First-principles data

Task: estimate the PET-OMat-S (machine-learned potential) result for KRb2CsH4 (space group #123) (-3% biaxial strain in the (001) plane).
Answer: energy relative to the unstrained cell 4.781 meV/atom and mean in-plane stress, positive in tension -0.972 GPa

Task: estimate the r2SCAN+D3(BJ)-ATM result for GaInAsP (space group #115) (+1.5% uniaxial strain along [001]).
Answer: energy relative to the unstrained cell 1.276 meV/atom and uniaxial stress, positive in tension 1.156 GPa

Q: What does r2SCAN give for wurtzite ZnTe (space group P63mc) (-0.75% uniaxial strain along [11-20])?
A: The energy relative to the unstrained cell is 0.358 meV/atom and the uniaxial stress, positive in tension is -0.512 GPa.

Task: estimate the non-SCC DFTB (tight binding) result for SiO2 (space group Ibam) (-3.6% uniaxial strain along [100]).
Answer: energy relative to the unstrained cell 2.501 meV/atom and uniaxial stress, positive in tension -1.739 GPa

Q: What does PBEsol give for TiHf2N2 (space group #166) (+3.38% shear strain between [0001] and [1-100])?
A: The energy relative to the unstrained cell is 4.664 meV/atom and the shear stress is 3.164 GPa.

Q: What does bond-order (force field) give for zinc blende CdSe (space group #216) (+3% biaxial strain in the (111) plane)?
A: The energy relative to the unstrained cell is 13.63 meV/atom and the mean in-plane stress, positive in tension is 2.592 GPa.

Task: estimate the r2SCAN+D3(BJ) result for Zr4P2Se3S (space group #6) (-0.75% uniaxial strain along [100]).
Answer: energy relative to the unstrained cell 0.547 meV/atom and uniaxial stress, positive in tension -1.084 GPa

Q: What does r2SCAN give for tetragonal SiS2 (space group I-42d) (+1.6% biaxial strain in the (100) plane)?
A: The energy relative to the unstrained cell is 2.602 meV/atom and the mean in-plane stress, positive in tension is 1.213 GPa.

Q: What does r2SCAN give for TaInO4 (space group #12) (+0.75% uniaxial strain along [010])?
A: The energy relative to the unstrained cell is 0.577 meV/atom and the uniaxial stress, positive in tension is 1.728 GPa.

Task: estimate the PBEsol result for CdPbSe2 (space group #166) (+2% uniaxial strain along [0001], other dimensions held).
Answer: energy relative to the unstrained cell 2.435 meV/atom and uniaxial stress, positive in tension 1.692 GPa

Q: What does GFN1-xTB (tight binding) give for GaN (+1% biaxial strain in the (11-20) plane)?
A: The energy relative to the unstrained cell is 1.592 meV/atom and the mean in-plane stress, positive in tension is 1.941 GPa.

Q: What does r2SCAN+D4 give for CuBC4N4 (space group #215) (-0.8% biaxial strain in the (001) plane)?
A: The energy relative to the unstrained cell is 0.137 meV/atom and the mean in-plane stress, positive in tension is -0.176 GPa.

Task: estimate the PBEsol result for Al3GaYN5 (space group #44) (+1.5% biaxial strain in the (100) plane).
Answer: energy relative to the unstrained cell 6.070 meV/atom and mean in-plane stress, positive in tension 5.361 GPa

Q: What does CHGNet 0.3.0+D3(BJ) (machine-learned potential) give for orthorhombic GaLaO3 (space group #62) (+1.5% biaxial strain in the (001) plane, other dimensions held)?
A: The energy relative to the unstrained cell is 5.886 meV/atom and the mean in-plane stress, positive in tension is 4.774 GPa.

Q: What does PBEsol+D3(BJ) give for AlBAs2 (space group P-4m2) (-1.5% biaxial strain in the (001) plane)?
A: The energy relative to the unstrained cell is 4.615 meV/atom and the mean in-plane stress, positive in tension is -2.840 GPa.

Q: What does r2SCAN+D3(BJ)-ATM give for CdZnHgSe3 (space group #9) (+2% uniaxial strain along [010])?
A: The energy relative to the unstrained cell is 1.680 meV/atom and the uniaxial stress, positive in tension is 1.018 GPa.